Computed values

crystal  space group  case  functional  mean distance to the nearest neighbour [Å]  distance between the film's outermost nuclei [Å]  shortest distance between two atoms [Å]
Cu2Ge2La  I4/mmm  (100) surface, 4.2 Å film  PBEsol  2.524  2.339  2.400